| Compound | Space group | Case | Functional | Remark | Result | expt. |
|---|---|---|---|---|---|---|
| ordered W0.5Mo0.5N | P-6m2, hexagonal | P-6m2 order with 6% unlike pairs | SCAN | - | density of states within about 0.4 eV of the Fermi energy 0.437 states/eV per atom | - |
| YCr6Ge6 | P6/mmm | +1% uniaxial strain along [0001] | revTPSS | - | density of states within about 0.4 eV of the Fermi energy 0.741 states/eV per atom | - |
| GeSi2C2Sn | P3m1, trigonal | - | DFT (r2SCAN) | - | density of states within about 0.4 eV of the Fermi energy 0.114 states/eV per atom | - |
| Mo3Sb7 | Im-3m | - | DFT (r2SCAN) | doubtful | density of states within about 0.4 eV of the Fermi energy 0.689 states/eV per atom | - |
| HfZrNb2O8 | Cm | - | DFT (PBE) | doubtful | density of states within about 0.4 eV of the Fermi energy 0.532 states/eV per atom | - |
| TiMoN2 | P-6, hexagonal | -1% uniaxial strain along [11-20] | MS2 | doubtful | density of states within about 0.4 eV of the Fermi energy 0.202 states/eV per atom | - |
| WMo2ReS8 | Pmm2, orthorhombic | -1.5% uniaxial strain along [001] | PBE+D3(BJ) | - | density of states within about 0.4 eV of the Fermi energy 0.241 states/eV per atom; elastic strain energy 2.394 meV/atom; stress along the uniaxial loading direction (positive for tension) -2.935 GPa | - |
| δ-MoN | P63mc | - | r2SCAN+D3(BJ) | - | density of states within about 0.4 eV of the Fermi energy 0.365 states/eV per atom; ΔE relative to P63/mmc -10.45 meV/atom | - |
| Ta2WMoS8 | Cm | - | DFT (r2SCAN) | - | density of states within about 0.4 eV of the Fermi energy 0.386 states/eV per atom | - |
| As4Ga3AlN8 | P3m1, trigonal | on the lattice of In4Ga3AlN8 | DFT (LDA) | - | density of states within about 0.4 eV of the Fermi energy 0.195 states/eV per atom | - |
| MnCu7As4 | Amm2, orthorhombic | on the lattice of MnCu7Sb4 | DFT (PBEsol) | - | density of states within about 0.4 eV of the Fermi energy 0.411 states/eV per atom; electron spin polarization in an energy window around EF 3.08 %; max. atomic spin moment ms 3.271 μB | - |
| TaWMo2Se8 | Pmm2, orthorhombic | -2.4% biaxial strain in the (010) plane | optB88-vdW | doubtful | density of states within about 0.4 eV of the Fermi energy 0.297 states/eV per atom | - |
| W2MoReTe8 | Pm | +1.6% uniaxial strain along [100] | DFT (PBE) | - | density of states within about 0.4 eV of the Fermi energy 0.367 states/eV per atom | - |
| Mo6InSe8 Chevrel phase | - | +2% biaxial strain in the (0001) plane, other dimensions held | DFT (PBEsol) | - | density of states within about 0.4 eV of the Fermi energy 0.555 states/eV per atom; elastic strain energy 5.050 meV/atom; half-trace of the in-plane stress tensor (compression negative) 1.948 GPa | - |
| Fe5Si3 | P63/mcm | +2% biaxial strain in the (0001) plane | PW91 | - | density of states within about 0.4 eV of the Fermi energy 0.918 states/eV per atom; electron spin polarization in an energy window around EF -44.67 %; max. atomic spin moment ms 1.797 μB | unstrained Fe5Si3 (Mn5Si3 type, P63/mcm): ordered moment 1.55 μB (for Fe, other of two inequivalent Fe sites) |
| ordered Ge0.5Sn0.5Se2 | Imma, orthorhombic | on the lattice of TiSnSe4 | DFT (PBEsol) | - | density of states within about 0.4 eV of the Fermi energy 0.330 states/eV per atom | - |